DFT results

aluminum gold oxide (AlAu3O6) in C2/m, No. 12, +1% strain along the [010] axis, no transverse cell relaxation by DD-r²SCANH => calculated VBM–CBM gap 2.25 eV
CrMg4STe4 in I-4, No. 82 by r2SCAN meta-GGA => crystallographic density Dx 3.765 g/cm^3, avg. NN distance rNN 2.598 Å, a 10.19 Å, c lattice constant 5.874 Å, average distance from the Cr site to its 4 nearest neighbors 2.716 Å